Calculated properties

Within PBEsol, the Ga₅N₂P₂As(100) surface (space group Imm2, no. 44) (7.3 Å thick film) is found to have a computed smallest direct gap of 0.357 eV.
Within HSE06, the MgAl₂B₆(101̄0) surface (space group P6/mmm, no. 191) (18.2 Å thick film) is found to have a computed band gap of 0.00 eV.
Within r2SCAN, Ti substituting for Cr (site 2 of 2) in CaCr2Se4 (space group P2/m) (1 in 8) is found to have a lattice constant a of 6.381 Å, a lattice constant b of 3.804 Å, a lattice constant c of 6.985 Å, a mean distance from the doped site to its 6 nearest neighbours of 2.604 Å and a change in volume per atom of 0.780 %.
A neutral palladium vacancy in MgZrPd₂ (space group P4/mmm, no. 123) (supercell of 32 atoms) was studied in r2SCAN, where its mean outward shift of the defect site's first shell of neighbours equals -0.018 Å and its largest shift of a host atom equals 0.127 Å.
A cadmium-for-tantalum substitution in B-tantala (1 out of 8) was studied in PBEsol, where its substitution energy equals 12.15 eV.
Within r2SCAN, the Cd₂Zn₃S₂Te₃(112̄0) surface (space group R3m, no. 160) (4.2 Å thick film) is found to have an electron affinity of 3.19 eV.
Within r²SCAN+SOC, the La₃Au₄Sn₂(010) surface (space group C2/m, no. 12) (7.0 Å thick film) (remark: doubtful: it includes the strain energy of another functional's geometry) is found to have a surface energy of 1.15 J/m².
Within LDA, an arsenic-for-selenium substitution (site 3 of 4) in TiMo₃Se₈ (space group Pmm2, no. 25) (1 out of 16) is found to have a density of states within about 0.4 eV of the Fermi level of 0.518 states/eV per atom.
Within SevenNet-0 (machine-learned potential), the HfNb₅C₄(100) surface (space group C2/m, no. 12) (19.9 Å thick film) is found to have a surface energy of 1.95 J/m².
Ru2Ni7PtPd2 (space group I4mm) was studied in PBEsol, where its energy of formation equals 0.05 eV per atom.
Within LDA, the B31 nickel monosilicide(001) surface (8.3 Å thick film) is found to have a work function of 4.51 eV. In experiments on NiSi (Pnma), the work function is 4.82 eV.
Sc₄FeGa₃ (space group P4/mmm, no. 123) was studied in HLE17, where its density of states within about 0.2 eV of the Fermi level equals 0.434 states/eV per atom.
MgTa3B8 (space group P6/mmm) was studied in HSE06, where its density of states within about 0.4 eV of the Fermi level equals 0.198 states/eV per atom.
Within r2SCAN, the (100) surface of Nb3WMo2 (space group Cmmm) (9.0 Å film) is found to have a density of states within about 0.2 eV of the Fermi level of 0.833 states/eV per atom.
A selenium-for-oxygen substitution (site 2 of 2) in trirutile Ta₂VO₆ (1 out of 24) was studied in PBEsol (remark: not the ground state; doubtful: the moment doesn't fit the electron count, so bands are partly filled on this k-mesh), where its net spin moment of the cell equals 11.33 μB and its largest spin moment on one atom equals 1.966 μB.
the Sr₂AuAl(112̄0) surface (space group R3m, no. 160) (6.7 Å thick film) was studied in r2SCAN, where its density of states within about 0.2 eV of the Fermi level equals 0.877 states/eV per atom.
Within HSE06, the FeIr₂Pd(112̄0) surface (space group R3m, no. 160) (8.1 Å thick film) (remark: doubtful: it includes the strain energy of another functional's geometry) is found to have a surface energy of 2.05 J/m².
AuCu₂Ag (space group P4/mmm, no. 123) was studied in RPA@r²SCAN (remark: doubtful: the cell and its end members may not have kept one structure), where its energy of mixing from AuCu3 and AuAg3 in the Pm-3m structure equals 46.95 meV/atom.
Within MEAM (force field), the Fe₃Pt(101̄0) surface (space group P6₃/mmc, no. 194) (11.2 Å thick film) is found to have a surface energy of 2.41 J/m².
The (010) surface of RbNa2H3 (space group Immm) (9.5 Å film) was studied in HSE06, where its computed smallest direct gap equals 4.130 eV.
Within MACE-MPA-0 (machine-learned potential), the NaPrS₂(112̄0) surface (space group R3̄m, no. 166) (6.1 Å thick film) is found to have a surface energy of 0.84 J/m².
Within HSE06, a chlorine-for-sulfur substitution (site 1 of 2) in SnC₂N₂S₂ (space group P1̄, no. 2) (1 out of 8) is found to have a computed gap between filled and empty levels of 1.875 eV, a net spin moment of the cell of 1 μB and a largest spin moment on one atom of 0.323 μB.
The (100) surface of LaPtAlSi2 (space group I4mm) (13.0 Å film) was studied in r2SCAN, where its mean distance to the nearest neighbour equals 2.590 Å, its distance between the film's outermost nuclei equals 11.14 Å and its shortest distance between two atoms equals 2.331 Å.
Within HSE06+D3(BJ), a sheet of Hf2Zr2SnS10 (space group C2/m) (1 layer) is found to have a computed smallest direct gap of 2.261 eV and a hole mass (harmonic mean over directions) of 0.388 m_e.